First-principles data

With TASK, we obtain for chalcopyrite AgGaSe2 in I-42d (at 3 GPa) a calculated minimum vertical band gap of 1.644 eV. Measurements on AgGaSe2 (chalcopyrite, I-42d) at ambient pressure find a band gap of 1.8 eV (298 K, direct).
Calculations on BaAg₂SiSe₄ in I-42m with N12-SX yield a calculated minimum vertical band gap of 1.974 eV.